(11-20) rhombohedral MgCu2Se2 surface [R-3m], 11.7 Å film by rev-vdW-DF2 -> E_vac − E_VBM 5.06 eV
CuNiP [F-43m], Zn substituting for Ni, 1 in 8 by r2SCAN meta-GGA -> electronic density of states near the Fermi level (within about 0.4 eV) 0.546 states/eV per atom
YLu7C3N [Cm] by HSE06 hybrid DFT -> electronic density of states near the Fermi level (within about 0.4 eV) 0.351 states/eV per atom, mixing energy relative to Y8C3N and Lu8C3N in the R-3m structure 1.002 meV atom⁻¹
WAg [Cmme], (010) surface, 8.9 Å film by r2SCAN meta-GGA -> electronic density of states near the Fermi level (within about 0.2 eV) 0.469 states/eV per atom